We ran r²SCAN on cubic InAg2Mg (Fm-3m, no. 225) (remark: not checked against measurements; the lattice has imaginary phonons at 295 K in one or more functionals) and found that its share of the projected density of states at the Fermi level (Mg s orbitals) is 4 %, its share of the projected density of states at the Fermi level (Mg p orbitals) is 5 %, its share of the projected density of states at the Fermi level (Ag s orbitals) is 8 %, its share of the projected density of states at the Fermi level (Ag p orbitals) is 11 %, its share of the projected density of states at the Fermi level (Ag d orbitals) is 9 % and its share of the projected density of states at the Fermi level (In s orbitals) is 7 %.
When NiSi2 (Fm-3m) is calculated with r²SCAN (remark: not checked against measurements), the share of the projected density of states at the Fermi level (Ni s orbitals) is 1 %, the share of the projected density of states at the Fermi level (Ni p orbitals) is 4 %, the share of the projected density of states at the Fermi level (Ni d orbitals) is 38 %, the share of the projected density of states at the Fermi level (Si s orbitals) is 32 %, the share of the projected density of states at the Fermi level (Si p orbitals) is 24 % and the share of the projected density of states at the Fermi level (Si d orbitals) is 2 %.
We ran r²SCAN on cubic Laves phase YAl2 (remark: not checked against measurements) and found that its share of the projected density of states at the Fermi level (Y s orbitals) is 3 %, its share of the projected density of states at the Fermi level (Y p orbitals) is 2 %, its share of the projected density of states at the Fermi level (Y d orbitals) is 56 %, its share of the projected density of states at the Fermi level (Al s orbitals) is 3 %, its share of the projected density of states at the Fermi level (Al p orbitals) is 35 % and its share of the projected density of states at the Fermi level (Al d orbitals) is 1 %.
When tetragonal Ni2YGe2 (I4/mmm, no. 139) is calculated with r²SCAN (remark: not checked against measurements), the share of the projected density of states at the Fermi level (Y s orbitals) is 1 %, the share of the projected density of states at the Fermi level (Y d orbitals) is 23 %, the share of the projected density of states at the Fermi level (Ni s orbitals) is 1 %, the share of the projected density of states at the Fermi level (Ni p orbitals) is 2 %, the share of the projected density of states at the Fermi level (Ni d orbitals) is 50 % and the share of the projected density of states at the Fermi level (Ge s orbitals) is 2 %.